- bare InAs film surface, (110) orientation, reaction NH3 → NH2* + H* (dissociative adsorption), lateral cell area of 1.57 nm²: r²SCAN+rVV10 d(H–As) at the TS (bond formed) 1.65 Å, d(N–In) at the TS (bond formed) 2.10 Å, R(H-N) in the transition-state geometry, bond broken 1.64 Å, lower bound on ν_imag at the transition state 567 1/cm